CaClSTl, atomically thin sheet, parallel bilayer, Tl-on-S stacking
functional: r2SCAN+rVV10
interlayer binding energy of the bilayer: 0.177 J/m^2

H₂S₂Sr, atomically thin sheet, 180°-twisted bilayer, H-on-S stacking
functional: rVV10
interlayer binding energy of the bilayer: 0.221 J/m^2

S₂Si, atomically thin sheet, two monolayers stacked with a 180° twist, sulfur above deeper-lying sulfur
functional: rVV10
interlayer binding energy of the bilayer: 0.333 J/m^2

BSe, sheet, two layers, turned 180°, Se over Se
functional: PET-OMAD-S+D3(BJ) (machine-learned potential)
interlayer binding energy of the bilayer: 0.376 J/m^2

ZnSnO3, sheet, two layers, turned 180°, O over a deeper O
functional: rev-vdW-DF2
interlayer binding energy of the bilayer: 0.260 J/m^2

PSi, atomically thin sheet, parallel bilayer, P-on-Si stacking
functional: DFT-LDA
interlayer binding energy of the bilayer: 0.173 J/m^2

ordered In₀.₅Ga₀.₅Se, atomically thin sheet, parallel bilayer, Se-on-Se stacking
functional: r2SCAN+D3(BJ)
interlayer binding energy of the bilayer: 0.160 J/m^2

Ag2BrI, sheet, two layers, turned 180°, I over Br
functional: rev-vdW-DF2
interlayer binding energy of the bilayer: 0.134 J/m^2